Calculated properties

Crystal; Symmetry; System; Theory; Remark; Result
F_O in amorphous In-Ga-Zn-O (In:Ga:Zn = 10:1:1); -; site average, EF at the conduction-band edge, referenced to ½F2 and ½O2; HSE06 (relaxed in HSE06); "a learned potential made the glass; not checked against measurements; some sites trap no further electrons"; ΔEf (charge +1) -1.36 eV
Cl-transfer step from adsorbed BCl3 to the Mo(111) surface, BCl3* → BCl2* + Cl*; -; -; harmonic transition-state theory on optB88-vdW//rev-vdW-DF2; the same calculation in rev-vdW-DF2 missed its lab check on barriers; "log10 of the forward rate coefficient in s⁻¹ at 200 °C 12.4; log10 of the forward rate coefficient in s⁻¹ at 300 °C 12.5; log10 of the forward rate coefficient in s⁻¹ at 400 °C 12.5; 300 °C reverse rate constant per site at unit coverages, log10(k/s⁻¹) 7.7; reactive sticking coefficient at 300 °C (log10) 0.0"
amorphous Al2O3 with 7.2 OH per nm²; -; "reaction [C2H3O2]* + Mo(PhEt)2 → [C2H3O2]Mo(PhEt)* + PhEt (Mo(PhEt)2 = bis(ethylbenzene)molybdenum) at a full inhibitor layer of acetic acid (bound by AcOH + OH* → C2H3O2* + H2O; 5.4 per nm²), less one molecule per cell,, 1.11 nm² cell, gas at 10 Pa"; transition-state theory on rev-vdW-DF2//r2SCAN+rVV10; "not checked against measurements; a higher saddle may lie on the way; an unconfirmed saddle; one patch of a glass that a learned potential made; the reference layer relaxed to a lower form; the slab has a lower form; with estimated vibrations"; "Arrhenius activation energy Ea with the adsorbed state as initial state, T = 250 °C 1.48 eV; log10 of the rate constant from the adsorbed state in s⁻¹ at 250 °C -1.0; log10 γ (γ = reaction probability per collision) at 250 °C -15.0"
β-Ga2O3; C2/m, #12; nitrogen interstitial, charge +1, spin 1, about Cs symmetry, nucleus: O with 3 Ga at 1.84 to 1.94 Å, 3.4 Å from the atom with the most spin, mean of 2 alike; DFT-HSE06; -; "oxygen-17 hyperfine interaction tensor eigenvalue closest to zero -2.48 MHz; principal component of A(¹⁷O) with the second-largest magnitude -2.61 MHz; ¹⁷O A-tensor eigenvalue of largest magnitude -6.67 MHz; core contribution to the ¹⁷O Fermi contact term 0.91 MHz"
B on Si's site with added H near the interface of HfO2/SiO2 on Si0.75Ge0.25(001) strained to Si; -; d = 3.1 Å into Si0.75Ge0.25, measured from interface 1 (SiO2 on the upper (001) face of Si0.75Ge0.25); HISS; "one site in one model; not checked against measurements"; passivation energy ΔE_pass w.r.t. molecular H2 at EF − E_VBM = Eg/2 in Si0.75Ge0.25 (< 0 if exothermic) 0.39 eV
Mo/Ir(2 ML)/Ru(0001) (single adatom, pseudomorphic film); -; -; r2SCAN+rVV10; "the program warned about an electronic state; the added element's arrangement is assumed"; "distance to the closest Ir atom at the transition state for the easiest surface hop 2.28 Å; Δz from the clean surface's topmost atom, at the saddle point of the hop with the lowest activation energy 1.76 Å; Bader charge at the saddle point for the most favorable hop 0.83 e; abs(ms) of the adatom from Hirshfeld partitioning, saddle point of the lowest-barrier hop 0.00 Bohr magnetons"
overlayer of CO on Si-terminated C54-phase TiSi2(111); -; periodic surface cell of 1.36 square nanometres; optB88-vdW//rev-vdW-DF2; "not checked against measurements; the surface itself rearranges"; "average adsorption energy per adsorbate at a coverage of 8.8 nm⁻² (negative if bound) -0.80 eV; average adsorption energy per adsorbate at a coverage of 11.0 nm⁻² (negative if bound) -0.71 eV; average adsorption energy per adsorbate at a coverage of 13.2 nm⁻² (negative if bound) -0.61 eV"
the reaction Al(CH3)Cl* → Al(CH3)* + Cl* on Rh(111); -; -; optB88-vdW//rev-vdW-DF2; this method puts whole depositions too far uphill; surface reaction energy ΔE, each adsorbate in its own cell -0.12 eV
a-InGaZnO4; -; "In atom (bonded to 5 O; to 6 O without the defect; 2.44 Å from the defect) at an O vacancy (charge 0; the missing O was bonded to 2 In and 2 Zn; nearest metals In at 1.4 Å, Zn at 1.8 Å, In at 2.4 Å, Zn at 2.8 Å and In at 3.8 Å)"; DFT-r2SCAN; "not checked against measurements; a learned potential made the glass; with the core hole its sign may differ"; "initial-state contribution to the In 1s binding energy shift from the average over In atoms in the defect-free film -0.13 eV; initial-state contribution to the In 1s binding energy shift, referenced to the same atom with no defect present 0.45 eV"
the reaction CHCC* → CH* + C2* on Al-terminated RuAl(100); -; -; harmonic transition-state theory on rev-vdW-DF2; this method missed its lab check on barriers; "log10 of the forward rate coefficient in s⁻¹ at 200 °C -6.5; log10 of the forward rate coefficient in s⁻¹ at 300 °C -3.1; log10 of the forward rate coefficient in s⁻¹ at 400 °C -0.6; 300 °C reverse rate constant per site at unit coverages, log10(k/s⁻¹) 3.5"
4H-SiC; -; complex formed by the carbon self-interstitial and a fluorine interstitial, 4H polytype, charge -2, spin 1/2, about Cs symmetry, nucleus: Si with 4 C at 1.80 to 1.93 Å and 1 F at 1.91 Å, 1.8 Å from the atom with the most spin, mean of 2 alike; DFT-HSE06; the isotropic part lacks core polarization; "²⁹Si A-tensor principal component of least magnitude -24.7 MHz; ²⁹Si principal hyperfine coupling constant (intermediate in magnitude) -26.3 MHz; ²⁹Si HF tensor principal value Aii (largest in magnitude) -36.7 MHz"
α-cristobalite SiO2(101) slab bearing 4.9 single silanols (≡Si-OH) per square nanometer of surface; -; "band of the rock of CH3 bonded to C (the lower in wavenumber of 2 such; 2 modes per cell) at the reacting site after the step O-H* + Hf(MeCp)2Me(OMe) → O-Hf(MeCp)2(OMe)* + CH4, slab model with a cell area of 1.6 nm²"; r2SCAN+rVV10; "such values missed their lab check in r2SCAN+rVV10; the product may have lower forms"; "intensity-weighted band center in the harmonic approximation 991 cm-1; harmonic frequency with H replaced by D 781 cm-1"
baddeleyite-type HfO2; -; nitrogen substituting for oxygen, most stable configuration of each charge state; DFT-HSE06; "its two charges lie on unlike sites or axes; not checked against measurements"; "charge-state transition level (2+/−) referenced to the VBM 1.73 eV; pressure dependence of the (+2/-1) level above EV, d(ET − EV)/dP -2 meV/GPa; d[EC − ε(+2/-1)]/dP 2 meV/GPa"
H/Ge(110) surface, H-covered everywhere but the reaction site; -; reaction PH2C(CH3)3(g) → PHC(CH3)3* + H* (dissociative adsorption) at two bonded surface atoms (bare Ge and bare Ge), 1.36 nm² simulation cell; HSE06-D3(BJ)//r2SCAN+rVV10; r2SCAN+rVV10 missed its lab check on barriers; "activation energy from the adsorbed state 1.12 eV; relative energy of the transition state (zero = separated reactants) -0.45 eV; reverse reaction barrier 1.12 eV"
an isolated pair of neutral Co and W atoms; -; lowest electronic state found, relative to the separate atoms; scalar-relativistic PBE0; not checked against measurements; "pair interaction energy at an interatomic distance of 0.7 Å 698.9 eV; pair interaction energy at an interatomic distance of 0.8 Å 386.8 eV; pair interaction energy at an interatomic distance of 0.9 Å 221.1 eV"
hydroxylated monoclinic ZrO2(-111), with 4.5 bridging OH per nm²; -; "F atom (bonded to Zr of the surface; accepting an H bond from O; one of 2 alike) of reacted ClF3 (split into ClF (on O) and 2 × F (on Zr)), coverage 0.75 per nm²"; HSE06 ΔSCF on r2SCAN+rVV10 geometries; "not checked against measurements; other products may be lower"; F 1s XPS chemical shift from gas-phase ClF3 (reference averaged over its chemically distinct F atoms bonded to Cl) -4.58 eV
the gas-phase ion-pair formation e⁻ + SiHClBr → SiClBr⁺ + H⁻ + e⁻; -; -; r2SCAN-D4//ωB97X-D3(BJ); not checked against measurements; thermodynamic threshold energy at 0 K 10.69 eV
a-In-Zn-O (cation ratio In:Zn = 1:5); -; Zn atom (bonded to 4 O at 1.93 to 2.04 Å), sample 2, generated by quenching, no defect introduced; HSE06 on r2SCAN geometries; "such values missed their lab check; a learned potential made the glass"; nuclear quadrupole coupling constant C_Q of ⁶⁷Zn -16.2 MHz
wurtzite AlN; P63mc; B on Al's site, neutral; DFT-r2SCAN; -; "shortest B–N interatomic distance 1.66 Å; bond-stretching force constant k between B and its nearest N neighbor 2.0 eV/Å²; boron–nitrogen separation for the 2nd through 4th closest neighboring nitrogen atoms 1.68 Å; radial force constant kr between B and each of the 2nd to 4th closest neighbouring N atoms 0.6 eV/Å²"
gas-phase elimination of atomic oxygen from AlOCl⁺ yielding AlCl⁺; -; -; ωB97M-V//ωB97X-D3(BJ); not checked against measurements; energy change on dissociation at 0 K 3.61 eV
ZrTiAs; I4/mmm, #139; geometry optimized at the r²SCAN level; HSE06 + Boltzmann transport with a constant mean free path; "the same calculation in r2SCAN missed its lab check; so anisotropic that a polycrystal's value can lie far from the mean"; "295 K Hall concentration (unsigned, from the mean Hall coefficient) 0.733 ×10²² cm⁻³; ratio of Hall mobility to mean free path (in nm) at 295 K 5.21 cm²/Vs"
solid Rh2(C11H19N2)4 (C11H19N2 has SMILES CC(C)(C)c1cc(C(C)(C)C)[n-]n1); -; molecular crystal, space group C2/c, 2 formula units per primitive cell; rev-vdW-DF2; -; "average rhodium–nitrogen bond length 2.059 Å; mean bridged Rh-Rh distance 2.315 Å; shortest intermolecular H···H distance 2.14 Å; smallest intermolecular C–H separation 2.88 Å; shortest intermolecular C···C distance 3.52 Å"
reaction [Cu(H2O)6]²⁺ + C3H5O3⁻ ⇌ [Cu(C3H5O3)(H2O)4]⁺ + 2 H2O in aqueous solution; -; ligand, in any protonation state: L-lactate; ωB97M-V/C-PCM//B3LYP-D4 with no outer waters; the same calculation in ωB97M-V/SMD missed its lab check; log10 of the stability constant at 25 °C 11.6
aqueous half-reaction [MnF(H2O)5]²⁺ + e⁻ ⇌ [MnF(H2O)5]⁺; -; -; ωB97M-V/SMD//B3LYP-D4 with no outer waters and a literature proton hydration energy; "this method missed its lab check; the method's mean absolute error on like measurements is 0.49 V"; standard reduction potential E° versus the standard hydrogen electrode 1.73 V
Ti; P63/mmc; interstitial O, most stable site, O next to 6 Ti; DFT-r2SCAN; -; "smallest ħω of the three localized O modes in a rigid host lattice 57 meV; O vibrational energy ħω (middle of three modes, frozen host lattice) 57 meV; highest vibrational mode energy ħω of O (host atoms fixed) 58 meV"
Cu; Fm-3m, #225; migration of a substitutional Ag impurity atom into a neighboring V_Cu, hop length 2.53 Å, hop vector (0, 0.5, 0.5) in units of the lattice vectors a, b, c; LAK + a wind-force scattering model; the same calculation in r2SCAN missed its lab check; wind effective charge–resistivity product K for current along the hop direction (negative if the atom is pushed with the electrons) -37 micro-ohm cm
single gas-phase pair of neutral S and Xe atoms; -; state: lowest found, energy reference: free atoms; scalar-relativistic PBE0; not checked against measurements; "pair interaction energy at an interatomic distance of 1.2 Å 77.85 eV; pair interaction energy at an interatomic distance of 1.3 Å 52.47 eV; pair interaction energy at an interatomic distance of 1.4 Å 34.79 eV; pair interaction energy at an interatomic distance of 1.5 Å 22.73 eV; pair interaction energy at an interatomic distance of 1.6 Å 14.62 eV; pair interaction energy at an interatomic distance of 1.8 Å 5.733 eV"
reaction chain-C6* → 2 CCC* on Si-terminated MnP-type RhSi(011) (axes b < a < c); -; chain-C6: a chain of bare carbon atoms; rev-vdW-DF2; not checked against measurements; surface reaction energy ΔE, each adsorbate in its own cell 0.87 eV
Bi ad-cluster of 4 atoms on Ta(110); -; lowest-lying isomer found, unreacted with the support; RPBE; the same calculation in r2SCAN+rVV10 missed its lab check; "energy gain per atom on clustering of isolated adatoms (positive if clustering is favorable) 0.03 eV; detachment energy of one atom to an isolated adatom 0.03 eV; Eb/n relative to isolated gas-phase atoms (positive = bound) 3.64 eV; energy to split into supported clusters of 2 and 2 atoms 0.05 eV"
Re; P63/mmc; P on Re's site at the I2 stacking fault on (0001); PBEsol on r2SCAN geometries; "not checked against measurements; the reference site may not be converged"; "segregation energy at the site closest to the fault plane (negative = bound) 0.395 eV; E_seg at the most stable site near the fault, negative for binding 0.021 eV"
Si0.5Ge0.5(100), with OH on each dimer's Si and H on its Ge, on alternate sides of the row, after replacing 3.3 OH per nm² by Cl; -; in-plane supercell area: 1.23 nm2; r2SCAN+rVV10; "one random arrangement of the alloy; this method missed its lab check on level shifts"; ΔV_vac relative to the unmodified surface, referenced to the bulk-like potential in the slab interior 0.97 eV
pristine TiN(100); -; "reaction Ru(C6H6)(chd) → Ru(chd)* + C6H6* (and then C6H6 leaves to the gas; Ru(C6H6)(chd) = (benzene)(1,3-cyclohexadiene)ruthenium), at a gas pressure of 10 Pa, in a 1.16 nm² simulation cell"; transition-state theory on optB88-vdW//r2SCAN+rVV10; not checked against measurements; "−kB d ln k_des/d(1/T) of the gaseous product at 250 °C 0.78 eV; log10 k_des (k_des in s⁻¹) for the gaseous product at 250 °C 8.1"